| Compound | System | Theory | Absolute value of the imaginary frequency [cm^-1] | Rh–Al bond length (additional bond between the reactants) [angstrom] | Mayer bond index of the additional Rh–Al bond joining the two reactants | C–Al bond length (additional bond between the reactants) [angstrom] | Mayer bond index of the additional C–Al bond joining the two reactants | Hirshfeld charge of the first reactant fragment [e] |
|---|---|---|---|---|---|---|---|---|
| Rh(CH$_2$CHCH$_2$)$_3$ + Al(CH$_3$)$_3$ → Rh(CH$_2$CHCH$_2$)$_2$(CH$_3$) + Al(CH$_2$CHCH$_2$)(CH$_3$)$_2$ TS (ligand exchange, gas phase) | singlet pathway | ωB97X-D3(BJ) | 92 | 2.43 | 0.46 | 2.75 | 0.13 | 0.19 |